{"formula": "TaCl3", "sg": "C2/m", "xc": "MS2", "spin moment of Ta [μB]": 0.00}